Computed values

Crystal, Space group, System, measured, Functional, Remark, Result
α-Si3N4, "P31c, trigonal", "Cd_Si center, on the 6c site with 4 N neighbours at a mean 1.73 Å", -, DD-RSH-CAM, -, charge-state transition level (-1/0) referenced to the VBM 1.58 eV; charge-state transition level (-1/0) under the CBM 5.67 eV; charge-state transition level (-2/-1) referenced to the VBM 2.18 eV; charge-state transition level (-2/-1) under the CBM 5.07 eV
MgO, -, As_Mg center, -, r2SCAN with HSE06 band edges, an unsure finite-size correction; the host's gap may be too narrow, charge-state transition level (+1/+3) referenced to the VBM 2.44 eV; charge-state transition level (+1/+3) under the CBM 4.10 eV; charge-state transition level (-3/-2) referenced to the VBM 6.24 eV; charge-state transition level (-3/-2) under the CBM 0.30 eV
Si, -, "Mg_Si center, net spin 3 μB at charge +1 and 2 μB at charge 0", "Si (Fd-3m): defect level below the conduction band 0.256 eV (single crystal, for Mg, donor), defect level below the conduction band 107.5 meV, or 0.1075 eV (for Mg, donor, optical ionisation energy)", hybrid DFT (HSE06), the spin is unsure, charge-state transition level (0/+1) referenced to the VBM 0.20 eV; charge-state transition level (0/+1) under the CBM 0.94 eV
GaN, -, "F_i-Mg_Ga associate, in its lowest form at each charge", -, hybrid DFT (HSE06), not checked against measurements, charge-state transition level (-2/-1) referenced to the VBM 1.39 eV; rate of change with pressure of E_T − E_V for the (-1/-2) level -4 meV/GPa; pressure derivative of the (-1/-2) level depth below the conduction-band minimum 42 meV/GPa